DFT results

When orthorhombic NbW₂VC₄ (Cmm2) is calculated with PBEsol, the θD^el is 631.3 K.